## low-density amorphous structure of InGaZnO₄ at 5.24 grams per cubic centimetre, O atom (of a hydroxyl; neighbours Ga at 1.86 Å (which has 4 O), Ga at 1.93 Å (4 O); H at 0.997 Å; 1.0 Å from the defect) at interstitial H (charge +1; as a hydroxyl; nearest metals Ga at 2.4 Å, Ga at 2.5 Å, Zn at 2.9 Å, Zn at 3.1 Å and Ga at 3.2 Å), 1 eV broadening, energies calibrated against the measured ZnO peak
r²SCAN with a full core hole results
remark: not checked against measurements; a learned potential made the glass
maximum cross-section σ_max of the 1st of 2 O K-edge absorption peaks: 1.59 Mb
σ_abs at O K-edge peak 2 of 2: 0.49 Mb